* zinc-blende boron monoarsenide, Zr_B center, under the most favourable growth conditions for the dopant, Δμ_Zr = -2.88 eV and Δμ_B = -0.24 eV relative to the elemental phases: r2SCAN with HSE06 band edges (remark: not checked against measurements) energy of formation for net charge +1 with the electron chemical potential at the VBM 5.39 eV, energy of formation for net charge -1 with the electron chemical potential at the VBM 8.62 eV, energy of defect formation with the Fermi level at the gap centre 6.31 eV
* PO(OH)⁺ + OH⁻ channel in the electron-impact ion-pair dissociation of gas-phase PO(OH)₂: B2GP-PLYP-D3(BJ)//ωB97X-D3(BJ) (remark: not checked against measurements) 0 K thermochemical threshold energy 11.54 eV
* amorphous In-Zn oxide (In:Zn = 2:1), O atom (bonded to 2 In and 2 Zn; to 3 In and 2 Zn without the defect; 3.24 Å from the defect) at an O vacancy holding one H (charge -1; as H on metal; the missing O was bonded to 3 In; nearest metals In at 2.0 Å, In at 2.0 Å, In at 2.2 Å, In at 3.3 Å and In at 3.8 Å): r2SCAN meta-GGA (remark: not checked against measurements; a learned potential made the glass; the structure isn't a minimum in HSE06; it may ionize in a larger cell; metals trap two of the electrons, and in HSE06 such forms are almost never as stable as charge +1; includes a lasting rearrangement of the glass; without the cell's charged background, about 0.2 eV higher per unit of positive charge; with the core hole its sign may differ) ΔE_B(O 1s, initial state) with respect to the pristine-film O average 0.09 eV, O 1s binding energy shift in the initial-state approximation, relative to the same atom without the defect 0.34 eV
* single F atom inserted into amorphous Ti₃₅Al₁₅N₅₀, mean over cells, at the highest saddle of the easiest endless path: r2SCAN meta-GGA (remark: a learned potential made the glass) distance from F to the nearest host atom 1.91 Å, coordination number of F 4
* sinoite (disilicon dinitride oxide), V_Si–O_N complex, charge 0, spin 1/2, about C1 symmetry, nucleus: Si with 1 O at 1.61 Å and 3 N at 1.69 to 1.79 Å, 2.51 Å from the atom with the most spin: r2SCAN on HSE06 geometries net spin within the atom's Voronoi cell 0.011 electrons
* Al(Me-amd)Cl₂ adsorbed on Al/Co-terminated CoAl(110), Me-amd: N,N'-dimethylacetamidinate: detailed balance with unit sticking on r2SCAN+rVV10//rev-vdW-DF2 (remark: the same calculation in rev-vdW-DF2 missed its lab check on binding energies; the slab's lower magnetic state isn't used) log10 of the desorption rate constant in s⁻¹ at 200 °C -4.0, log10 of the desorption rate constant in s⁻¹ at 300 °C 0.3, log10 of the desorption rate constant in s⁻¹ at 400 °C 3.3
* CH₃C(O)CHC(CH₂)O* + O* → CH₂C(O)CHC(CH₂)O* + OH* step on the (10-15) surface of Ru: rev-vdW-DF2 C–H distance in the transition state, breaking bond 1.49 Å, TS H···O distance (bond formation) 1.25 Å, ν‡ (magnitude of the imaginary frequency, fixed slab) 1636 1/cm, q_Bader(ads) at the TS -1.73 e, change in forward activation energy on including zero-point energy -0.15 eV
* ScOs₂ (P6₃/mmc, #194), after r2SCAN structural relaxation: LAK + Boltzmann transport with a constant mean free path (remark: the same calculation in r2SCAN missed its lab check; a component's sign depends on the scattering that is assumed; so anisotropic that a polycrystal's value can lie far from the mean) 295 K ordinary Hall coeff. (low field, B along a, − for electrons, + for holes) 1.06 ×10⁻¹⁰ m³/C, low-field ordinary Hall coefficient R_H at 295 K for B ∥ c 2.87 ×10⁻¹⁰ m³/C, 295 K ordinary Hall coeff. (low field, avg. over directions, − for electrons, + for holes) 1.66 ×10⁻¹⁰ m³/C
* Al₂Ti (Cmmm, #65), off-stoichiometric with 0.2 at% extra Ti, axes chosen so that a < b: PBEsol + transition-state theory with r2SCAN vibrations (remark: the same calculation in r2SCAN missed its lab check on diffusion in compounds; a lower path may exist) local Arrhenius slope at 300 °C, as an activation energy, of the net-transport (not tracer) diffusivity of Ti in the b direction 3.01 eV, lg D of Ti parallel to b at 100 °C, mass-transport diffusivity rather than tracer diffusivity, D in cm² s⁻¹ -44.3, lg D of Ti parallel to b at 300 °C, mass-transport diffusivity rather than tracer diffusivity, D in cm² s⁻¹ -30.1, lg D of Ti parallel to b at 400 °C, mass-transport diffusivity rather than tracer diffusivity, D in cm² s⁻¹ -26.2
* CuAl (C2/m, #12), off-stoichiometric, +0.2 at.% Al, cell angle beta = 125 deg: PBEsol + dilute-defect thermodynamics (remark: the same calculation in r2SCAN missed its lab check on diffusion in compounds) Q_eff for Al vacancy-mediated diffusion, ∥ b, 300 °C (E_f + E_m) 2.00 eV, Q_eff for Cu vacancy-mediated diffusion, ∥ b, 300 °C (E_f + E_m) 1.43 eV, effective activation energy for diffusion via Al interstitials along the b axis at 300 °C (formation + migration) 1.51 eV, effective activation energy for diffusion via Cu interstitials along the b axis at 300 °C (formation + migration) 2.16 eV
* pair of neutral Li and Ir atoms in vacuum, head-on approach along the lowest potential curve found, at the stated c.m. energy: scalar-relativistic r2SCAN (remark: not checked against measurements; lacks spin-orbit coupling, which matters here) closest-approach distance at 1 eV 1.543 Å, closest-approach distance at 3 eV 1.415 Å, closest-approach distance at 10 eV 1.199 Å, closest-approach distance at 30 eV 0.971 Å, closest-approach distance at 100 eV 0.736 Å
* non-crystalline Si₃N₄ with 4.3 surface NH₂ and 4.3 surface NH per square nanometer, reaction N-H* + HfCp(NMe2)3 → N-Hf(C5H5)(NMe2)2* + HNMe2 (HfCp(NMe2)3 = (cyclopentadienyl)tris(dimethylamido)hafnium) at a full inhibitor layer of CF3COOH (bound by CF3COOH + NH2* → C2O2F3* + NH3; 3.4 per nm²), less one molecule per cell,, A = 1.16 nm² per cell: HSE06-D3(BJ)//r2SCAN+rVV10 (remark: not checked against measurements; an unconfirmed saddle; its edge-sharing tetrahedra may be unusually reactive; one patch of a glass that a learned potential made; the slab has a lower form) saddle-point energy relative to the isolated reactants 0.68 eV, surface reaction barrier starting from the adsorbed state 1.62 eV, change in transition-state energy due to the inhibitor (inhibited − uninhibited, most favorable site on each) 1.28 eV
* SiO₂(101) (α-cristobalite) with 4.9 F nm⁻², etch step F2(g) → 2 F (near the surface, with no covalent bond to it), with none of the surface's bonds parted, where F isn't free, but shares its unpaired electron with O, 2.0 Å away (the first reaction of F2 near the Si-O back bond of (*O)SiF3; once the site has reacted with 2 HF), surface area of 1.63 nm² per cell: RPBE//r2SCAN+rVV10 (remark: not checked against measurements) E_ads of the reactant prior to reaction (more negative = stronger binding) 0.20 eV
* gaseous HfCl2(OAc), name: (acetato)dichlorohafnium: ωB97M-V//ωB97X-D3(BJ) (remark: not checked against measurements) adiabatic ionization potential 6.32 eV
* insertion channel of the gas-phase SiH₂ + SiHCl₃ reaction leading to SiH₃SiCl₃: ωB97X-D3(BJ) entropy of reaction at 298 K and 1 bar -149.5 J/(mol K), ZPE contribution to the enthalpy of reaction 12.8 kJ mol⁻¹
* amorphous mixed oxide of indium, gallium and zinc in the atomic proportions 3:1:1, H atom (neighbours In at 1.82 Å (which has 4 O), In at 1.99 Å (4 O); nearest O at 2.48 and 2.71 Å) at an O vacancy holding one H (charge +1; as H on metal; the missing O was bonded to 3 In; nearest metals In at 2.1 Å, In at 2.1 Å, In at 2.1 Å, Ga at 3.5 Å and In at 3.8 Å): HSE06 on r2SCAN geometries (remark: such values missed their lab check, which had only other elements; a learned potential made the glass) ²H NMR quadrupolar coupling parameter C_Q 0.066 MHz, asymmetry parameter η of the electric field gradient tensor 0.13